Simulation summary

Sr2MnTe2F2 (P-4m2), neutral Sr-on-Mn antisite, 28-atom cell, from the pure elements by HSE06 (remark: doubtful: it includes the strain energy of another functional's geometry) -> energy of formation -0.77 eV